{"compound": "La5IrAu2", "space_group": "Pbam", "method": "r2SCAN", "states at the Fermi level [per eV per atom]": 1.01}